r²SCAN+rVV10 run on Fm-3m Au(111) on Pbca ZnSb(100), fit 3 finished: minimum distance across the interface d_min = 2.54 Å, interface dipole Δ = 0.500 eV
r²SCAN+rVV10 run on orthorhombic InS(100) covered by cubic AuZn(110), fit 2 finished: minimum distance across the interface d_min = 2.32 Å, interface dipole Δ = -0.647 eV
r²SCAN+rVV10 run on cubic BAs(110) covered by cubic ZrN(100) finished: minimum distance across the interface d_min = 2.49 Å, interface dipole Δ = -3.15 eV
r²SCAN+rVV10 run on orthorhombic VB(001) covered by orthorhombic Ta5B6(010) finished: minimum distance across the interface d_min = 1.71 Å